First-principles data

BiScTe3 [R3m] by DFT (PBEsol) => volume 30 Å³ per atom